ScAg2BO4 (I-4, #82) | HSE06 | calculated smallest direct gap 2.943 eV
zircon-type LuVO4 (I41/amd) | PBEsol | mean lattice thermal conductivity at 300 K 6.473 W/(m K) | lattice thermal conductivity across the c axis at 300 K 6.085 W/(m K) | lattice thermal conductivity along the c axis at 300 K 7.250 W/(m K) | mean lattice thermal conductivity at 300 K with a single isotope of each element 6.479 W/(m K); vs lab value: thermal conductivity = 8 W/(m K) (single crystal, along c, undoped, approximate literature average)
Mg2Pb4S3Se3 (C2/m, #12) | r²SCAN | mean distance from the Mg site to its 6 nearest neighbours 2.794 Å
BaNiO3 (P63mc), -1.5% uniaxial strain along [11-20] | PBEsol | mean transverse strain 0.232 %
1T-NbTe2, -1% uniaxial strain along [1-100] | HSE06+D3(BJ) | lowest optical phonon at the zone centre (negative if imaginary) 122.1 cm⁻¹
Al3GaP3As (Pm, #6) | r²SCAN | volume 21.0 Å³/atom
AgY2Si (Fm-3m, #225) | PBEsol | elastic constant C44 43.76 GPa | Poisson's ratio (Hill average) 0.325 | longitudinal speed of sound in a polycrystal 4.586 km/s | transverse speed of sound in a polycrystal 2.338 km/s | elastic Debye temperature 279.1 K
Ge2Si (I41/amd, #141), +1% biaxial strain in the (110) plane | HSE06 | calculated smallest direct gap 1.064 eV